DFT results

ScAlO3 perovskite | HSE06 | computed VBM–CBM gap: 6.57 eV